Task: estimate the scalar-relativistic PBE0 result for an isolated neutral Ne–Xe atom pair (lowest electronic state found, classical scattering, repulsive part of the potential, vs. center-of-mass energy) (remark: the same calculation in r2SCAN missed its lab check on noble gases' repulsion below 80 eV).
Answer: MTCS at 100 eV 3.61 Å², MTCS at 300 eV 2.16 Å², MTCS at 1000 eV 1.06 Å² and MTCS at 3000 eV 0.494 Å²

Task: estimate the scalar-relativistic CCSD(T) result for an isolated neutral C–N atom pair (lowest electronic state found, classical scattering, repulsive part of the potential, vs. center-of-mass energy) (remark: not checked against measurements).
Answer: MTCS at 100 eV 1.14 Å², MTCS at 300 eV 0.582 Å², MTCS at 1000 eV 0.204 Å² and MTCS at 3000 eV 0.0665 Å²

Task: estimate the scalar-relativistic r²SCAN result for an isolated neutral Tc–Sn atom pair (lowest electronic state found, classical scattering, repulsive part of the potential, vs. center-of-mass energy) (remark: not checked against measurements).
Answer: MTCS at 100 eV 5.31 Å², MTCS at 300 eV 3.36 Å², MTCS at 1000 eV 1.88 Å² and MTCS at 3000 eV 1.03 Å²

Q: What does scalar-relativistic PBE0 give for an isolated neutral As–Au atom pair (lowest electronic state found, classical scattering, repulsive part of the potential, vs. center-of-mass energy) (remark: not checked against measurements)?
A: The MTCS at 100 eV is 4.79 Å², the MTCS at 300 eV is 3.17 Å², the MTCS at 1000 eV is 1.79 Å² and the MTCS at 3000 eV is 0.994 Å².

Task: estimate the scalar-relativistic Hartree-Fock result for an isolated neutral H–Bi atom pair (lowest electronic state found, classical scattering, repulsive part of the potential, vs. center-of-mass energy) (remark: not checked against measurements).
Answer: MTCS at 100 eV 1.35 Å², MTCS at 300 eV 0.650 Å², MTCS at 1000 eV 0.251 Å² and MTCS at 3000 eV 0.0907 Å²

Task: estimate the scalar-relativistic PBE0 result for an isolated neutral Mg–Pt atom pair (lowest electronic state found, classical scattering, repulsive part of the potential, vs. center-of-mass energy) (remark: not checked against measurements).
Answer: MTCS at 100 eV 3.82 Å², MTCS at 300 eV 2.33 Å², MTCS at 1000 eV 1.21 Å² and MTCS at 3000 eV 0.608 Å²

Task: estimate the scalar-relativistic MP2 result for an isolated neutral Cl–Nb atom pair (lowest electronic state found, classical scattering, repulsive part of the potential, vs. center-of-mass energy) (remark: not checked against measurements; less sure, as one determinant describes the pair poorly).
Answer: MTCS at 100 eV 3.97 Å², MTCS at 300 eV 2.42 Å², MTCS at 1000 eV 1.21 Å² and MTCS at 3000 eV 0.581 Å²

Task: estimate the scalar-relativistic PBE0 result for an isolated neutral Al–Se atom pair (lowest electronic state found, classical scattering, repulsive part of the potential, vs. center-of-mass energy) (remark: not checked against measurements; the basis may hold a barely bound electron too tightly).
Answer: MTCS at 1000 eV 0.951 Å² and MTCS at 3000 eV 0.436 Å²

Task: estimate the scalar-relativistic PBE0 result for an isolated neutral H–I atom pair (lowest electronic state found, classical scattering, repulsive part of the potential, vs. center-of-mass energy) (remark: not checked against measurements).
Answer: MTCS at 100 eV 1.23 Å², MTCS at 300 eV 0.569 Å², MTCS at 1000 eV 0.210 Å² and MTCS at 3000 eV 0.0681 Å²

Q: What does scalar-relativistic CCSD(T) give for an isolated neutral Al–Cu atom pair (lowest electronic state found, classical scattering, repulsive part of the potential, vs. center-of-mass energy) (remark: not checked against measurements)?
A: The MTCS at 100 eV is 2.84 Å², the MTCS at 300 eV is 1.72 Å², the MTCS at 1000 eV is 0.843 Å² and the MTCS at 3000 eV is 0.389 Å².

Task: estimate the scalar-relativistic ωB97M-V result for an isolated neutral Sc–Cu atom pair (lowest electronic state found, classical scattering, repulsive part of the potential, vs. center-of-mass energy) (remark: not checked against measurements).
Answer: MTCS at 100 eV 3.20 Å², MTCS at 300 eV 1.91 Å², MTCS at 1000 eV 1.02 Å² and MTCS at 3000 eV 0.519 Å²

Q: What does scalar-relativistic MP2 give for an isolated neutral C–Na atom pair (lowest electronic state found, classical scattering, repulsive part of the potential, vs. center-of-mass energy) (remark: not checked against measurements)?
A: The MTCS at 100 eV is 1.52 Å², the MTCS at 300 eV is 0.775 Å², the MTCS at 1000 eV is 0.314 Å² and the MTCS at 3000 eV is 0.106 Å².

Q: What does scalar-relativistic ωB97M-V give for an isolated neutral Xe–La atom pair (lowest electronic state found, classical scattering, repulsive part of the potential, vs. center-of-mass energy) (remark: not checked against measurements)?
A: The MTCS at 100 eV is 6.92 Å², the MTCS at 300 eV is 4.13 Å², the MTCS at 1000 eV is 2.19 Å² and the MTCS at 3000 eV is 1.15 Å².

Task: estimate the scalar-relativistic Hartree-Fock result for an isolated neutral Hf–Au atom pair (lowest electronic state found, classical scattering, repulsive part of the potential, vs. center-of-mass energy) (remark: not checked against measurements).
Answer: MTCS at 100 eV 5.44 Å², MTCS at 300 eV 3.62 Å², MTCS at 1000 eV 2.18 Å² and MTCS at 3000 eV 1.29 Å²

Task: estimate the scalar-relativistic CCSD(T) result for an isolated neutral Ru–Sb atom pair (lowest electronic state found, classical scattering, repulsive part of the potential, vs. center-of-mass energy) (remark: not checked against measurements; a point of its curve is missing).
Answer: MTCS at 100 eV 5.36 Å²

Task: estimate the scalar-relativistic r²SCAN result for an isolated neutral In–Hf atom pair (lowest electronic state found, classical scattering, repulsive part of the potential, vs. center-of-mass energy) (remark: not checked against measurements).
Answer: MTCS at 100 eV 5.43 Å², MTCS at 300 eV 3.47 Å², MTCS at 1000 eV 2.00 Å² and MTCS at 3000 eV 1.13 Å²